Computed values

HSE run on VIr2Al8 (space group Immm), (001) surface, 11.1 Å film (remark: doubtful: it includes the strain energy of another functional's geometry) finished: surface energy = 2.21 J/m²
GGA-PBEsol run on AlNiHf (space group P-62m, hexagonal), (10-10) surface plane, 5.9 Å film finished: density of states within about 0.2 eV of the Fermi level = 0.892 states/eV per atom